{"compound": "Pd₂Si", "space_group": "I4/mmm", "method": "G0W0@r2SCAN", "G0W0 electron lifetime at 2 eV [fs]": 7.7, "electron IMFP at 2 eV (G0W0) [nm]": 9.0, "electron IMFP at 5 eV (G0W0) [nm]": 1.8, "inelastic lifetime τ of 2 eV holes in the G0W0 approximation [fs]": 14.1, "hole IMFP at 2 eV (G0W0) [nm]": 7.8}
{"compound": "AgTe3", "space_group": "R-3m", "method": "G0W0@r2SCAN", "G0W0 electron lifetime at 2 eV [fs]": 3.1, "electron IMFP at 2 eV (G0W0) [nm]": 1.9, "electron IMFP at 5 eV (G0W0) [nm]": 2.0, "inelastic lifetime τ of 2 eV holes in the G0W0 approximation [fs]": 6.6, "hole IMFP at 2 eV (G0W0) [nm]": 5.7}
{"compound": "Be5Si3", "space_group": "Cmcm", "system": "start: r²SCAN", "method": "G0W0@r2SCAN", "G0W0 electron lifetime at 2 eV [fs]": 10.7, "electron IMFP at 2 eV (G0W0) [nm]": 6.2, "inelastic lifetime τ of 2 eV holes in the G0W0 approximation [fs]": 9.6, "hole IMFP at 2 eV (G0W0) [nm]": 7.9, "electron IMFP at 5 eV (G0W0) [nm]": 2.1}
{"compound": "CsBa₂Ir", "space_group": "Cmcm", "system": "start: r²SCAN", "method": "G0W0@r2SCAN", "G0W0 electron lifetime at 2 eV [fs]": 2.2, "electron IMFP at 2 eV (G0W0) [nm]": 0.5, "inelastic lifetime τ of 2 eV holes in the G0W0 approximation [fs]": 4.6, "hole IMFP at 2 eV (G0W0) [nm]": 0.4, "electron IMFP at 5 eV (G0W0) [nm]": 0.2}